DFT results

compound & system & functional & remark & transition-state energy relative to that on the clean surface, both referenced to the gas phase [eV] \\
\hline
reaction Rh(acac)(cod)* → Rh(cyclo[CH2CH2CHCHCH2CHCHCH])(acac)* + H* on Rh(211) precovered with 11.2 H per nm² & 1.78 nm² cell, acac: acetylacetonate, cod: 1,5-cyclooctadiene & optB88-vdW//rev-vdW-DF2 & the same calculation in rev-vdW-DF2 missed its lab check on clean surfaces' barriers; the clean surface was searched harder than the layer; it binds differently on the clean surface & 1.86 \\
reaction Ru(cod)(CO)3* → Ru(cod)(CO)2* + CO* on Ru(0001) precovered with 10.1 H per nm² & 1.59 nm² cell, cod: 1,5-cyclooctadiene & optB88-vdW//rev-vdW-DF2 & the same calculation in rev-vdW-DF2 missed its lab check on clean surfaces' barriers; the search may have missed a lower arrangement of the layer; the clean surface's value is doubtful & 0.74 \\
(CH3)2NNH2(ads) → CH3N(CH2)NH2(ads) + H(ads) on Mo(110) at a NH precoverage of 10.7 nm⁻² & surface cell area 1.12 nm² & r²SCAN+rVV10//rev-vdW-DF2 & the same calculation in rev-vdW-DF2 missed its lab check on clean surfaces' barriers; it binds differently on the clean surface & 1.67 \\